ScAl (Pm-3m), Li on Sc's site, rich limits set by the pure elements or spontaneous vacancies, ignoring other compounds by PBEsol on r2SCAN geometries (remark: not checked against measurements) -> heat of solution of bulk lithium at the Sc-rich limit 0.53 eV, heat of solution of bulk lithium at the Al-rich limit -0.40 eV
hexagonal niobium silicide NbSi$_2$ (P6$_2$22, hexagonal), O$_{i}$, most stable position, O coordination: 2 Si, O source: O$_2$(g) by r2SCAN+rVV10 on rescaled r2SCAN geometries (remark: not checked against measurements) -> solution energy without ZPE correction -0.50 eV, energy of solution corrected for zero-point vibrations using r2SCAN frequencies -0.46 eV
hexagonal titanium aluminum carbide Ti$_2$AlC (P6$_3$/mmc, hexagonal), interstitial vanadium atom by RPBE on r2SCAN geometries (remark: not checked against measurements) -> solution energy of V relative to bulk V 2.11 eV
trigonal tungsten carbide W$_2$C (P$\bar{3}$1m, trigonal), Mn$_{W}$ by PBEsol on r2SCAN geometries (remark: not checked against measurements) -> solution energy of Mn relative to bulk Mn and bulk W 0.22 eV
hexagonal titanium silicide Ti$_5$Si$_3$ (P6$_3$/mcm, hexagonal), Ca$_{Ti}$, most favorable crystallographically distinct site by PBEsol on r2SCAN geometries (remark: not checked against measurements) -> solution energy of Ca relative to bulk Ca and bulk Ti 1.99 eV
RhSi (Pnma), interstitial Sn by optB86b-vdW on r2SCAN geometries (remark: not checked against measurements; it pushes an atom of Si off its site) -> solution energy of Sn relative to bulk Sn 3.30 eV
cubic intermetallic PtAl$_2$ (Fm$\bar{3}$m, cubic), Si$_{Pt}$, Δμ$_i$ ≤ 0 and vacancy E$_f$ ≥ 0 as the only bounds on the rich limits, no limits from other compounds by DFT-r2SCAN (remark: not checked against measurements) -> heat of solution of bulk silicon at the Pt-rich limit 2.13 eV, heat of solution of bulk silicon at the Al-rich limit -0.77 eV
hexagonal vanadium nitride VN (P$\bar{6}$m2, hexagonal), Hf$_{V}$, Δμ$_i$ ≤ 0 and vacancy E$_f$ ≥ 0 as the only bounds on the rich limits, no limits from other compounds by RPBE on r2SCAN geometries (remark: not checked against measurements) -> heat of solution of bulk hafnium at the V-rich limit 0.93 eV, heat of solution of bulk hafnium at the N-rich limit -1.02 eV
SiOₓ (amorphous, x = 1.75, cell formula Si$_{40}$O$_{70}$), one NH3 molecule, lowest-energy interstitial site of one cell, centre 2.69 Å from the nearest pristine host atom, shortest contact with the host N···Si 2.46 Å by r2SCAN on r2SCAN+rVV10 geometries (remark: not checked against measurements; the glass is a bond-switching model) -> solution energy (relative to the free gas, negative if bound) -0.47 eV
interstitially incorporated Bi in amorphous TaC, seeded in the largest open-volume sites and relaxed, site-averaged by PBEsol on r2SCAN geometries (remark: not checked against measurements; a learned potential made the glass; the glass settled further at some sites) -> solution energy relative to bulk Bi 1.93 eV
trigonal intermetallic Ni$_2$Al$_3$ (P$\bar{3}$m1, trigonal), In$_{Ni}$ by DFT-r2SCAN (remark: not checked against measurements) -> solution energy of In relative to bulk In and bulk Ni 2.86 eV
hexagonal Co (P6$_3$/mmc, hexagonal), C–vacancy complex, ferromagnetic state, 5-fold Co-coordinated C, including the cost of creating the vacancy, diamond as the carbon reference state by RPBE (remark: not checked against measurements) -> solution energy without ZPE correction 2.29 eV
extra Y atom in amorphous sp²-bonded BN, charge +1, Fermi level at the gap centre, ⟨lowest-energy site⟩ averaged over the simulation cells by DD-PBE0 on r2SCAN geometries (remark: not checked against measurements; the glass is a bond-switching model; the glass settled further in some cells) -> solution energy relative to a free yttrium atom -6.26 eV
orthorhombic molybdenum nitride MoN (Pnma, orthorhombic), Br$_{i}$, most stable configuration, Br on the site of a displaced N atom, 6 Mo and 8 N neighboring Br, host N left off lattice positions, Br from HBr with H$_2$ evolution by DFT-r2SCAN (remark: not checked against measurements; the defect's cell may have distorted, which slightly raises its energy; the small cell strains the interstitial, raising its energy) -> solution energy without ZPE correction 8.48 eV, dissolution energy including zero-point vibrational energy 8.50 eV
cubic zirconium nitride ZrN (Fm$\bar{3}$m, cubic), La$_{Zr}$, Δμ$_i$ ≤ 0 and vacancy E$_f$ ≥ 0 as the only bounds on the rich limits, no limits from other compounds by optB86b-vdW on r2SCAN geometries (remark: not checked against measurements) -> heat of solution of bulk lanthanum at the Zr-rich limit 1.66 eV, heat of solution of bulk lanthanum at the N-rich limit -1.16 eV
cubic intermetallic RuTi (Pm$\bar{3}$m, cubic), bound N–vacancy pair, with the vacancy on the Ru site,, N coordinated by 1 Ru and 4 Ti, vacancy formation energy included, N referenced to N$_2$ gas and removed Ru to elemental Ru by r2SCAN+rVV10 on rescaled r2SCAN geometries (remark: not checked against measurements) -> solution energy without ZPE correction 0.91 eV, energy of solution corrected for zero-point vibrations using r2SCAN frequencies 0.94 eV
interstitially incorporated Ti in amorphous HfAl$_2$O$_5$, charge +4, Fermi level at the gap centre, ⟨lowest-energy site⟩ averaged over the simulation cells by PBEsol on r2SCAN geometries (remark: not checked against measurements; a learned potential made the glass; the glass settled further in some cells) -> solution energy relative to bulk Ti -2.82 eV, solution energy relative to a free titanium atom -8.65 eV
an extra K atom in amorphous Ni60Nb40, relaxed from the largest voids, mean over sites by PBEsol on r2SCAN geometries (remark: not checked against measurements; a learned potential made the glass) -> solution energy relative to bulk K 5.02 eV, E$_{sol}$(TS) of the lowest-barrier hop, ref. bulk K 6.64 eV
SiOₓ (amorphous, x = 1.5, cell formula Si$_{44}$O$_{66}$), one N2 molecule, lowest-energy interstitial site of one cell, centre 3.05 Å from the nearest pristine host atom, shortest contact with the host N···O 2.95 Å by r2SCAN+rVV10 (remark: not checked against measurements; the glass is a bond-switching model) -> solution energy (relative to the free gas, negative if bound) -0.30 eV, solution-energy zero-point correction ΔE$_{ZPE}$ 0.03 eV
hexagonal tantalum aluminum carbide Ta$_2$AlC (P6$_3$/mmc, hexagonal), bound Cl–vacancy pair, with the vacancy on the Al site,, Cl coordinated by 3 Ta, vacancy formation energy included, Cl from HCl releasing H$_2$, removed Al referenced to elemental Al by RPBE on rescaled r2SCAN geometries (remark: not checked against measurements) -> solution energy without ZPE correction 3.69 eV, energy of solution corrected for zero-point vibrations using r2SCAN frequencies 3.70 eV
interstitially incorporated Ir in amorphous Ta$_3$N$_5$, charge +2, Fermi level at the gap centre, ⟨lowest-energy site⟩ averaged over the simulation cells by PBEsol on r2SCAN geometries (remark: not checked against measurements; a learned potential made the glass; charge or spin leaves the guest in some cells) -> solution energy relative to bulk Ir -0.06 eV, solution energy relative to a free iridium atom -8.44 eV
TiSi2 (Cmcm), Co on Si's site, the lowest of the inequivalent sites, rich limits set by the pure elements or spontaneous vacancies, ignoring other compounds by optB86b-vdW on r2SCAN geometries (remark: not checked against measurements) -> heat of solution of bulk cobalt at the Ti-rich limit -1.04 eV, heat of solution of bulk cobalt at the Si-rich limit -0.19 eV
single Bi atom inserted into an amorphous SiN:H network with 20 at.% H, charge +2, Fermi level at the gap centre, ⟨lowest-energy site⟩ averaged over the simulation cells by DFT-r2SCAN (remark: not checked against measurements; the glass is a bond-switching model; the guest binds to a flaw of the glass in some cells) -> solution energy relative to bulk Bi 3.83 eV, solution energy relative to a free bismuth atom 1.55 eV
cubic intermetallic NiAl (Pm$\bar{3}$m, cubic), Be$_{Al}$, Δμ$_i$ ≤ 0 and vacancy E$_f$ ≥ 0 as the only bounds on the rich limits, no limits from other compounds by PBEsol on r2SCAN geometries (remark: not checked against measurements) -> heat of solution of bulk beryllium at the Ni-rich limit -0.57 eV, heat of solution of bulk beryllium at the Al-rich limit 0.55 eV